Ti4Co3IrP4 (P-43m), on the lattice of Ti4Co3IrAs4
functional: HSE06
photon energy at which the absorption coefficient reaches 10 μm⁻¹: 2.692 eV
optical reflectance for 589 nm light: 39.48 %
refractive index at 589 nm: 4.382
refractive index at 193 nm: 1.779
optical extinction coefficient at a wavelength of 193 nm: 1.965

monoclinic CaLaAgSe$_3$ (P2$_1$/m)
functional: r²SCAN
m$_e$*: 0.51 mₑ

triclinic C$_6$H$_8$B$_2$Te$_4$ (P$\bar{1}$)
functional: r²SCAN+D3(BJ)
hole conductivity effective mass (directional harmonic mean): 1.422 mₑ

tetragonal Na$_5$CuO$_2$Te (P4/mmm)
functional: DD-PBE0
calculated E$_{gap}$: 3.3 eV

tetragonal ZrRuCoGa (P4$_2$/mmc)
functional: GGA-PBEsol
average volume per atom: 14 Å^3/atom

Zr5Mo2 (I4/mmm)
functional: HSE06
formation energy: 0.1 eV atom⁻¹

CoIr4Zn (P4/mmm), on the lattice of CoPt4Zn
functional: vdW-DF2
density of states N(E) averaged over approximately E$_F$ ± 0.2 eV: 1.032 states/eV per atom
degree of spin polarisation around E$_F$: 0.93 %
highest spin moment of any atom: 1.370 Bohr magnetons

monoclinic ordered Ge0.5Sn0.5Te0.25S0.25Se0.5 (Cm, monoclinic)
functional: vdW-DF-C09
calculated E$_{gap}$: 0.5 eV